{"formula": "In2SnGeTe4", "sg": "P2/m", "xc": "DFT (r2SCAN)", "lattice constant a [Å]": 7.559, "lattice constant b [Å]": 4.398, "lattice constant c [Å]": 7.596, "β of the conventional cell [°]": 109.0}
{"formula": "Ga6P5Sb", "sg": "No. 8", "xc": "mBEEF", "remark": "doubtful", "mean electron effective mass [electron masses]": 0.28}
{"formula": "Zr7TiSi4", "sg": "No. 38", "xc": "DFT (PBEsol)", "density of states within about 0.4 eV of the Fermi level [states/eV per atom]": 0.617, "energy of mixing from Zr2Si and Ti2Si in the I4/mcm structure [meV/atom]": 18.65}
{"formula": "CsVS3", "sg": "No. 2", "case": "Ba replacing Cs (Ba_Cs), dopant: Ba, 25%", "xc": "PBEsol+DMFT", "largest lasting moment of a d shell in the paramagnet [μB]": 0.767, "largest instantaneous moment of a d shell [μB]": 1.899}
{"formula": "Hf2AlB6", "sg": "P6/mmm", "xc": "PET-OMat-S (machine-learned potential)", "remark": "without LO-TO splitting", "highest zone-center phonon frequency [cm⁻¹]": 865}
{"formula": "K2CaSnO4", "sg": "P2/m", "case": "neutral Ca-on-Sn antisite, 32-atom cell, from the pure elements", "xc": "DFT (r2SCAN)", "formation energy [eV]": 1.37}
{"formula": "(010)-oriented MnFe3Co surface", "sg": "No. 65", "case": "t_film = 9.9 Å", "xc": "DFT (PBEsol)", "density of states within about 0.2 eV of the Fermi level [states/eV per atom]": 1.101, "spin polarisation near the Fermi level [%]": 9.14, "largest spin moment on one atom [μB]": 2.765}
{"formula": "TiRuRhZn", "case": "(110) slab, approximately 9 Å thick, with Co on the outermost Rh sites", "xc": "hybrid DFT (HSE06)", "calculated band gap [eV]": 0.00}
{"formula": "ScTa2Ga4", "sg": "I4/mmm", "xc": "r2SCAN-L", "calculated band gap [eV]": 0.00}
{"formula": "TaWS3Se", "case": "N replacing S (N_S) (site 1 of 3) in a sheet, sublattice concentration 1/18", "xc": "DFT (r2SCAN)", "lattice constant a [Å]": 3.288, "lattice constant b [Å]": 5.699, "height between the outermost atoms [Å]": 3.506, "mean distance from the doped site to its 3 nearest neighbours [Å]": 2.010, "change in area per atom [%]": -0.958}
{"formula": "(11-20)-oriented Cd2SnS2Se surface", "sg": "No. 156", "case": "t_film = 9.9 Å", "xc": "DFT (PBEsol)", "electron affinity [eV]": 4.34}
{"formula": "(010)-oriented La2YIn3Te6 surface", "sg": "No. 12", "case": "t_film = 20.0 Å", "xc": "hybrid DFT (HSE06)", "surface energy [J/m²]": 0.47}
{"formula": "(101)-oriented PrFe2Si2 surface", "sg": "No. 139", "case": "t_film = 3.6 Å", "xc": "DFT (PBEsol)", "net magnetic moment [μB per atom]": 0.14}
{"formula": "(100)-oriented HgZn4S4Se surface", "sg": "No. 44", "case": "t_film = 7.8 Å", "xc": "hybrid DFT (HSE06)", "calculated band gap [eV]": 2.48}
{"formula": "Fe2PtPd", "sg": "P4/mmm", "case": "(110) surface, 5.7 Å film", "xc": "DFT (PBEsol)", "mean distance to the nearest neighbour [Å]": 2.595, "distance between the film's outermost nuclei [Å]": 3.789, "shortest distance between two atoms [Å]": 2.535}
{"formula": "MoNi4", "sg": "I4/m", "case": "(101) surface, 8.9 Å film", "xc": "r2SCAN+SOC", "work function [eV]": 4.75}
{"formula": "Pt2NiGe4", "sg": "No. 166", "xc": "DFT (r2SCAN)", "lattice constant a [Å]": 3.920, "lattice constant c [Å]": 26.18}
{"formula": "(100)-oriented Be2SnSiP4 surface", "sg": "No. 82", "case": "t_film = 13.1 Å", "xc": "DFT-LDA", "electron affinity [eV]": 4.96}
{"formula": "Ba2Mn2Al5In", "sg": "No. 139", "xc": "hybrid DFT (HSE06)", "calculated band gap [eV]": 0.00}
{"formula": "Y3Cu3Sb4", "sg": "I-43d", "case": "As substituting for Sb, 1 in 16", "xc": "DFT (r2SCAN)", "substitution energy [eV]": -0.17}
{"formula": "Rb2TeO2F4", "sg": "No. 12", "xc": "SevenNet-l3i5 (machine-learned potential)", "bulk modulus [GPa]": 16}
{"formula": "hafnium monosulfide", "sg": "No. 109", "xc": "hybrid DFT (HSE06)", "remark": "doubtful: it includes the strain energy of another functional's geometry", "formation energy [eV per atom]": -1.65}
{"formula": "YZrMo4", "sg": "No. 216", "xc": "DFT-LDA", "density of states within about 0.4 eV of the Fermi level [states/eV per atom]": 0.906}
{"formula": "Ti8C3N2", "sg": "C2/m", "xc": "DFT (PBEsol)", "volume [Å³ per atom]": 11.8}
{"formula": "Pb2CoTeO6", "sg": "C2/m", "case": "neutral Pb vacancy, 30-atom cell", "xc": "B1WC", "remark": "doubtful", "calculated widest gap near the Fermi level [eV]": 0.823}
{"formula": "TiTa5C3", "sg": "No. 146", "case": "neutral O interstitial (O_i), supercell size: 36 atoms", "xc": "DFT (r2SCAN)", "density of states within about 0.4 eV of the Fermi level [states/eV per atom]": 0.348}
{"formula": "In4Al3P7", "sg": "No. 160", "case": "C replacing P (C_P) (site 4 of 7), sublattice concentration 1/21", "xc": "DFT (r2SCAN)", "lattice constant a [Å]": 4.007, "lattice constant c [Å]": 69.26, "mean distance from the doped site to its 4 nearest neighbours [Å]": 2.196, "change in volume per atom [%]": -2.211}
{"formula": "Li2NiO3", "sg": "No. 12", "case": "Cu replacing Ni (Cu_Ni), sublattice concentration 1/8", "xc": "LDA+U", "net spin moment of the cell [μB]": 0.999, "largest spin moment on one atom [μB]": 0.400}
{"formula": "Ti4PtZn", "case": "(101) slab, approximately 9 Å thick, with Hf on the outermost Ti sites", "xc": "DFT-LDA", "work function [eV]": 3.43}
{"formula": "PtPd3Al3Si", "sg": "No. 146", "case": "Ag replacing Pt (Ag_Pt), sublattice concentration 1/4", "xc": "DFT (r2SCAN)", "lattice constant a [Å]": 6.931, "lattice constant c [Å]": 8.294, "mean distance from the doped site to its 13 nearest neighbours [Å]": 2.812, "change in volume per atom [%]": 0.753}
{"formula": "TaRhCoZn", "sg": "No. 216", "xc": "WC", "net magnetic moment [μB per atom]": 0.16}
{"formula": "ZrCu2Sn", "sg": "No. 194", "case": "Sc replacing Zr (Sc_Zr), sublattice concentration 1/8", "xc": "DFT (PBEsol)", "density of states within about 0.4 eV of the Fermi level [states/eV per atom]": 0.223}